Simulation summary

Ba5Sn3 (space group I4/mcm) was studied in DFT-r2SCAN, where its nearest-neighbour Sn–Sn distance equals 2.93 Å and its minimum Ba–Sn interatomic distance equals 3.58 Å. C7H6AuCl3N2 (space group Cc, monoclinic) was studied in r²SCAN+rVV10, where its minimum N–H interatomic distance equals 1.03 Å, its minimum C–H interatomic distance equals 1.08 Å, its minimum C–N interatomic distance equals 1.16 Å, its nearest-neighbour C–C distance equals 1.38 Å, its minimum Au–N interatomic distance equals 2.09 Å and its minimum Au–Cl interatomic distance equals 2.29 Å. AgO6Ta2 (space group C2/m, monoclinic) was studied in DFT-r2SCAN, where its minimum Ta–O interatomic distance equals 1.80 Å and its minimum Ag–O interatomic distance equals 2.10 Å. Br4CuNaRb (space group P-1, triclinic) was studied in r²SCAN+rVV10, where its minimum Cu–Br interatomic distance equals 2.35 Å, its minimum Na–Br interatomic distance equals 2.88 Å and its minimum Rb–Br interatomic distance equals 3.31 Å. C16H15N3O2S (space group P-1, triclinic) was studied in r²SCAN+rVV10, where its minimum H–N interatomic distance equals 1.03 Å, its minimum C–H interatomic distance equals 1.08 Å, its minimum C–N interatomic distance equals 1.29 Å, its nearest-neighbour C–C distance equals 1.38 Å and its minimum O–S interatomic distance equals 1.44 Å. CaNi4Ga2 (space group P42/mnm) was studied in DFT-r2SCAN, where its minimum Ni–Ga interatomic distance equals 2.39 Å and its minimum Ca–Ga interatomic distance equals 2.82 Å. Within r²SCAN+rVV10, Cs2TcCl2F4 (space group C2/m) is found to have a minimum Tc–F interatomic distance of 1.95 Å, a minimum Tc–Cl interatomic distance of 2.35 Å and a minimum Cs–F interatomic distance of 3.16 Å. Within DFT-r2SCAN, Li4NpSe8Y3 (space group R-3m, rhombohedral) is found to have a minimum Li–Se interatomic distance of 2.82 Å, a minimum Y–Se interatomic distance of 2.86 Å and a minimum Np–Se interatomic distance of 2.92 Å. O7P2VZn (space group P2_1/c, monoclinic) was studied in r²SCAN+U, where its minimum P–O interatomic distance equals 1.50 Å, its minimum Zn–O interatomic distance equals 1.95 Å and its minimum V–O interatomic distance equals 2.11 Å. Within r²SCAN+rVV10, C13H10N4O (space group P-1) is found to have a minimum C–H interatomic distance of 1.08 Å, a minimum C–N interatomic distance of 1.16 Å, a minimum C–O interatomic distance of 1.22 Å and a nearest-neighbour C–C distance of 1.38 Å. Within DFT-r2SCAN, In4SnSr (space group P6/mmm, hexagonal) is found to have a nearest-neighbour In–In distance of 3.01 Å, a minimum In–Sn interatomic distance of 3.41 Å and a minimum Sr–Sn interatomic distance of 3.55 Å. AlPt2SiSr (space group P4/nmm, tetragonal) was studied in DFT-r2SCAN, where its minimum Pt–Si interatomic distance equals 2.48 Å, its minimum Pt–Al interatomic distance equals 2.57 Å and its minimum Sr–Pt interatomic distance equals 3.26 Å. Within DFT-r2SCAN, GaPtSc (space group P-62m, hexagonal) is found to have a minimum Pt–Ga interatomic distance of 2.60 Å and a minimum Sc–Pt interatomic distance of 2.80 Å. ZrPd5Si (space group P4/mmm) was studied in DFT-r2SCAN, where its minimum Pd–Si interatomic distance equals 2.46 Å and its minimum Zr–Pd interatomic distance equals 2.82 Å. La2Ni2Ga (space group Immm) was studied in DFT-r2SCAN, where its minimum Ni–Ga interatomic distance equals 2.58 Å and its minimum La–Ni interatomic distance equals 2.93 Å. LaOPb (space group P4/nmm, tetragonal) was studied in DFT-r2SCAN, where its minimum La–O interatomic distance equals 2.39 Å and its nearest-neighbour Pb–Pb distance equals 3.23 Å. Within DFT-r2SCAN, Cs2F12LaMg3 (space group R-3m, rhombohedral) is found to have a minimum Mg–F interatomic distance of 1.97 Å, a minimum La–F interatomic distance of 2.38 Å and a minimum Cs–F interatomic distance of 2.94 Å. Within DFT-r2SCAN, La2LiNaS4 (space group Imma, orthorhombic) is found to have a minimum La–S interatomic distance of 2.88 Å, a minimum Li–S interatomic distance of 2.93 Å and a minimum Na–S interatomic distance of 2.96 Å. Within DFT-r2SCAN, O3RbTc (space group P-1, triclinic) is found to have a minimum Tc–O interatomic distance of 1.75 Å and a minimum Rb–O interatomic distance of 2.89 Å. Within r²SCAN+rVV10, AsNi5Se2 (space group I4/mmm, tetragonal) is found to have a minimum Ni–Se interatomic distance of 2.32 Å, a minimum Ni–As interatomic distance of 2.48 Å and a nearest-neighbour Ni–Ni distance of 2.48 Å. Within DFT-r2SCAN, Yb(CO3)(OH) (space group P2_12_12_1, orthorhombic) is found to have a minimum H–O interatomic distance of 0.97 Å, a minimum C–O interatomic distance of 1.27 Å and a minimum Yb–O interatomic distance of 2.23 Å. AuO6Sb2 (space group P2_1/c, monoclinic) was studied in DFT-r2SCAN, where its minimum Sb–O interatomic distance equals 1.95 Å and its minimum Au–O interatomic distance equals 2.12 Å. Au2CuPd (space group P4/mmm, tetragonal) was studied in DFT-r2SCAN, where its minimum Cu–Au interatomic distance equals 2.66 Å and its minimum Pd–Au interatomic distance equals 2.81 Å. GeInLa2 (space group Amm2, orthorhombic) was studied in DFT-r2SCAN, where its minimum In–Ge interatomic distance equals 2.80 Å and its minimum La–Ge interatomic distance equals 3.26 Å.